SnSc$_{2}$Te$_{4}$ (tin scandium telluride) (space group R3m) | SevenNet-l3i5 (machine-learned potential) (remark: doubtful: it includes the strain energy of another functional's geometry) | energy relative to the I-4m2 structure -51.15 meV/atom
Fe-Co-Rh compound FeCo$_{2}$Rh (space group Pnma) | BLYP (remark: doubtful: it includes the strain energy of another functional's geometry) | energy relative to the I-4m2 structure 17.45 meV/atom
GeSb$_{2}$S$_{4}$ (space group R-3m) | PET-MAD-S 1.6 (machine-learned potential) (remark: doubtful: it includes the strain energy of another functional's geometry) | energy relative to the I-4m2 structure 86.36 meV/atom
Ir-Pt-Ni compound Ir$_{2}$PtNi (space group Cmcm) | WC (remark: doubtful: it includes the strain energy of another functional's geometry) | energy relative to the I-4m2 structure 88.78 meV/atom